Calculated properties

| formula | symmetry | functional | remark | result |
|---|---|---|---|---|
| CdBeSe<sub>2</sub> | Pmc2<sub>1</sub> | r2SCAN shifted to the HSE06 gap | - | refractive index along the a axis at 589 nm 2.54; n<sub>b</sub>(589 nm) 2.62; refractive index along the c axis at 589 nm 2.60 |
| SrMgInGe<sub>2</sub> | I-4m2 | DFT-r2SCAN | - | ħω_p 4.53 eV; √⟨v_F²⟩ 7.96 ×10⁵ m/s; ρ<sub>0</sub> × λ 20.5 ×10⁻¹⁶ Ω m²; lowest Drude plasma frequency 3.05 eV; largest principal plasma frequency 6.56 eV; product of resistivity and electron mean free path along the most favourable axis 10.2 ×10⁻¹⁶ Ω m² |
| YbCuSb | P6<sub>3</sub>/mmc | DFT-r2SCAN | - | Yb 5d PDOS at E<sub>F</sub> (states/eV/Yb atom) 0.21; Yb 4f PDOS at E<sub>F</sub> (states/eV/Yb atom) 0.37; Cu 3d PDOS at E<sub>F</sub> (states/eV/Cu atom) 0.035; Sb 5s PDOS at E<sub>F</sub> (states/eV/Sb atom) 0.007; Sb 5p PDOS at E<sub>F</sub> (states/eV/Sb atom) 0.083 |
| Sc<sub>2</sub>PdAl | P4/mmm | DFT-r2SCAN | - | formation enthalpy -0.68 eV/atom |
| RuPtAl<sub>2</sub> | P4/mmm | DFT-r2SCAN | metallic, and in good metals electrons carry most of the heat | electronic thermal conductivity from the Wiedemann–Franz law at room temperature 240 W/(m K); Pugh ratio (K/G) 1.79; longitudinal speed of sound 6.01 km s⁻¹; transverse sound velocity 3.40 km s⁻¹; average speed of sound 3.78 km s⁻¹; θ<sub>D</sub> 472 K; minimum lattice thermal conductivity 1.3 W/(m K) |
| RhIr2Cu | C2/m | DFT-r2SCAN | - | DOS(E<sub>F</sub>) 0.72 per eV per atom |
| IrSF | R3m | r2SCAN shifted to the HSE06 gap + spin-orbit coupling | - | theoretical absorption onset relative to the band gap 0.72 eV; threshold energy for direct absorption of 10 per micrometer 2.95 eV; direct-transition absorption coefficient α(589 nm) 0.00 per μm; ideal solar cell efficiency for a 0.5 μm thick absorber with direct absorption only 5.3 % |
| Mg<sub>3</sub>MnAu<sub>4</sub> | P4/mmm | DFT-r2SCAN | - | ε<sub>2</sub> at 0.5 eV excluding the intraband (Drude) term 80; ε<sub>2</sub> at 0.75 eV excluding the intraband (Drude) term 52; ε<sub>2</sub> at 1 eV excluding the intraband (Drude) term 32; ε<sub>2</sub> at 1.25 eV excluding the intraband (Drude) term 23; ε<sub>2</sub> at 1.5 eV excluding the intraband (Drude) term 19; ε<sub>2</sub> at 2 eV excluding the intraband (Drude) term 12 |
| NbCo<sub>5</sub> | Cmmm | DFT-r2SCAN | - | formation enthalpy 0.04 eV/atom |
| C<sub>16</sub>H<sub>24</sub>Mn<sub>2</sub>N<sub>2</sub>O<sub>10</sub> | P-1 | r2SCAN+rVV10 | - | single-crystal elastic constant C11 41.1 GPa; single-crystal elastic constant C12 25.6 GPa; single-crystal elastic constant C13 13.5 GPa; single-crystal elastic constant C22 54.4 GPa; single-crystal elastic constant C23 16.2 GPa; single-crystal elastic constant C33 41.5 GPa |
| TlCrSn<sub>2</sub>Cl<sub>8</sub> | P-1 | r2SCAN+U+rVV10 | - | effective DOS N<sub>v</sub> (T = 300 K) 7.6e+19 cm^-3; energy separation to the next valence band of the same spin 0.26 eV; ΔE to VB top of opposite spin 0.01 eV |
| Na2Sr2USe6 | C2/m | r2SCAN+rVV10 | - | shortest U–Se bond length 2.69 Å; shortest Na–Se bond length 2.98 Å; shortest Sr–Se bond length 3.05 Å |
| Eu<sub>3</sub>Bi<sub>4</sub>S<sub>9</sub> | Pnma | r2SCAN+rVV10 | - | DOS(E<sub>F</sub>) 0.61 per eV per atom |
| C<sub>10</sub>H<sub>22</sub>MgO<sub>2</sub> | C2/c | r2SCAN+rVV10 | - | energy separation between the two highest valence bands 0.00 eV |
| Pd<sub>3</sub>Bi | Pmmn | DFT-r2SCAN | - | DOS(E<sub>F</sub>) 0.49 per eV per atom |
| Er(SeO<sub>3</sub>)Cl | Pnma | DFT-r2SCAN | - | electron effective mass for density of states calculations 12 m_0; effective conduction band density of states (300 K) 1e+21 cm^-3; energy separation between the two lowest conduction bands 0.00 eV; m<sub>h</sub> 3.7 m_0; m*<sub>DOS</sub>,h 7.0 m_0; effective DOS N<sub>v</sub> (T = 300 K) 4.7e+20 cm^-3 |